HSE06-D3(BJ)//r2SCAN+rVV10 predicts that the reaction MeOH → OMe* + H* (dissociative adsorption) on clean α-quartz SiO2(0001) with its dangling bonds closed by Si-O-Si linkages (cell area 1.44 nm²) (remark: r2SCAN+rVV10 missed its lab check on barriers; a higher saddle may lie on the way; may be largely strain; the saddle covers only part of the step; the saddle may be that of another motion) has an E(TS) − E(adsorbed reactants) of 1.78 eV and a TS energy relative to isolated reactants of 1.55 eV. r2SCAN+rVV10 gives the reaction AsH3(g) → AsH2* + H* (dissociative adsorption) at the two atoms of one dimer (bare Si and bare Si) on 2×1-reconstructed clean Si(001) (2.36 nm² supercell) (remark: this method missed its lab check on barriers) a surface reaction barrier from the adsorbed reactant, E_act of 0.58 eV, an ETS relative to separated reactants of -0.43 eV and a reverse barrier of 2.10 eV.